Simulation summary

With r²SCAN, we obtain for N vacancy at the a-type threading edge dislocation in hexagonal GaN (gallium nitride) (space group P63mc) (Burgers vector 1/3⟨11-20⟩, line along [0001], glide plane (1-100), core structure: 8 ring, one defect per 10.4 Å of line) (remark: this method missed its lab check in Si; the core shifts or is rebuilt, so it depends on the defects' spacing; may include the metastable core's own relaxation) a binding energy to the dislocation in charge state +1 (positive = attractive) of 2.93 eV.
With PBEsol on HSE06 geometries, we obtain for the Al-Al pair (AlGe–AlGe) in α-quartz germanium dioxide (space group P3121) (q = -1, S = 1/2, approximately C1 symmetry) a sum of Al atomic spin populations of -0.01 electrons, a sum of Ge atomic spin populations of 0.00 electrons and a sum of O atomic spin populations of 1.01 electrons.
With PBEsol on HSE06 geometries, we obtain for the Sc-N pair (Sc_Al–N_i) in AlN (aluminum nitride) (charge state +1, S = 1, approximately Cs symmetry) (remark: such values missed their lab check; not corrected for spin contamination; values under 150 MHz may be the supercell's) a ZFS parameter D (spin-spin only) of 16908 MHz and an absolute value of the rhombic ZFS parameter E (spin-spin part) of 76 MHz.
Calculations on Ga on Mg's site next to a vacancy of Mg in MgO (space group Fm-3m) (charge +1, spin 1, about C2v symmetry, nucleus: O with 6 Mg at 2.08 to 2.15 Å, 2.93 Å from the atom with the most spin, mean of 4 alike) with HSE06 yield a smallest-magnitude principal value of the ¹⁷O hyperfine tensor of 1.49 MHz, an intermediate-magnitude principal value of the ¹⁷O hyperfine tensor of 1.51 MHz, a ¹⁷O HFC principal value Aii (greatest in magnitude) of -6.59 MHz and a core-polarisation term of the isotropic ¹⁷O HFCC of 2.16 MHz.
With harmonic transition-state theory on RPBE//rev-vdW-DF2, we obtain for H loss from SiH3CH3* to give SiH2CH3* and H* on the Si-terminated (111) facet of CoSi2 already carrying 9.9 Cl adatoms per nm² (surface cell area 1.12 nm²) (remark: the layer has a lower arrangement that the search missed; the surface itself rearranges; the layer rearranges into a higher form than its reference, and a lower one may exist; may include a further rebuilding of the surface) a decadic logarithm of the reactive sticking coefficient at 300 °C in the absence of blocking by the layer of -34.2.
Calculations on migration of the W interstitial in cubic ZrC (zirconium carbide) (space group Fm-3m) with r²SCAN (remark: not checked against measurements) yield a migration barrier in all three dimensions of 1.35 eV and a highest saddle-point energy along the W diffusion path relative to bulk W of 9.87 eV.
Calculations on gas-phase ligand exchange between SnH(CH3)3 and AlH3 to form SnH2(CH3)2 and AlH2(CH3) with PBE0-D3(BJ)//ωB97X-D3(BJ) (remark: not checked against measurements) yield a ΔH_rxn at 298 K of -21.8 kJ mol⁻¹.
Calculations on Al–O bond cleavage in AlF2(H2O)-OAl(OH)2(H2O) (a cluster model of Al2O3) by HCl in aqueous solution (route starting with metal binding of the new group, in 1 M pre-associated etchant with 3 extra explicit solvent waters) with r2SCAN-D4/SMD//B3LYP-D4 (remark: this method missed its lab check; includes the metal's uptake of water; the metal may hold too few waters; forms with a further bridge, which can be much lower, were left out) yield a Gibbs free energy of the reactant complex relative to the separated reactants at 25 °C of -55.0 kJ mol⁻¹, a ΔG_TS1 relative to the sum of the isolated reactants (Al–Cl bond making, T = 25 °C) of -25.2 kJ mol⁻¹, a relative free energy of the pre-cleavage intermediate carrying a new non-aqua ligand on the metal (25 °C, sum of isolated reactants set to zero) of -39.2 kJ mol⁻¹ and a G_rel of the product complex (25 °C, reference: infinitely separated reactants) of -26.7 kJ mol⁻¹.
With DD-PBE0, we obtain for diffusion of the B interstitial or interstitialcy along the Σ3 (111)[1-10] symmetric tilt grain boundary in diamond-cubic Si (with charge +1) (remark: not checked against measurements; no finite-size charge correction; its electronic state is unsure; not relaxed in its magnetic state) a migration energy along [1-10] of 1.00 eV, a migration energy along [11-2] of 1.00 eV and a migration barrier along the easiest direction, referenced to bulk of 0.18 eV.
With LAK on r2SCAN geometries, we obtain for GaN (P63mc) with F on 2.78% of the N sites (1.2×10²¹ cm⁻³) (periodic array of neutral dopants, at the undoped r2SCAN lattice, site symmetry m, no spin-orbit coupling) (remark: not checked against measurements; another form is close in energy, and other methods may prefer it; one dopant per cell can't show mixed charge states) a number of itinerant carriers in the host bands per dopant of 0.00.
Calculations on a perovskite (CaTiO3)_8 cell with Zn occupying 1 and Ta occupying 2 of the Ti positions (lowest-energy config. found, stress = 0, SG P1, pseudocubic a ≤ b ≤ c, single domain, 0 K, const. strain) with GGA-PBEsol (remark: the same calculation in r2SCAN+rVV10 missed its lab check; the cell is polar, so this may be a frozen ferroelectric's response; r2SCAN+rVV10 overestimates undoped CaTiO3's permittivity) yield a b-axis large-signal dielectric constant κ for a ±1 MV/cm field swing of 137, a field-induced polarization at 1 MV/cm along the b axis, for the stiffer field polarity of 10.12 μC/cm2, a stored energy density U under an electric field of 1 MV/cm in the less polarizable sense along b of 4.12 J/cm³, a P(1 MV/cm) − P(0) along the softer sense of b of 13.97 μC/cm2 and an energy storage density at 1 MV/cm along b, in the softer direction of 3.99 J/cm³.
With r²SCAN, we obtain for Mo on C's site in C (space group Fd-3m) (charge +2, Mo relaxed off the site) a Mo–C distance for the 3 nearest C atoms among the neighbors of Mo and of its initial site of 1.81 Å, a spring constant for stretching between molybdenum and each of the 3 closest carbon atoms adjacent to it or to its initial position of 34.9 eV/Å², a 4th shortest Mo···C contact distance among C atoms adjacent to Mo or to its initial position of 2.11 Å and a Mo–C stretching force constant for the 4th nearest C among the neighbors of Mo and of its initial site of 9.9 eV/Å².